Computed values

InGa3Sb4 [P-43m] | DFT-PBEsol (remark: doubtful: it includes the strain energy of another functional's geometry) | formation energy: -0.09 eV per atom
monoclinic TaHf$_2$TiO$_8$ [No. 3] | DFT-PBE (remark: doubtful: it includes the strain energy of another functional's geometry) | formation energy: -3.15 eV per atom
trigonal Mo$_2$SeTe$_3$ [No. 156], (0001) plane strained biaxially by -1.2% | rev-vdW-DF2 | electron effective mass: 0.47 electron masses
trigonal Zn$_3$HgO$_4$ [No. 156] | AM05 (remark: doubtful: it includes the strain energy of another functional's geometry) | formation energy: -1.09 eV per atom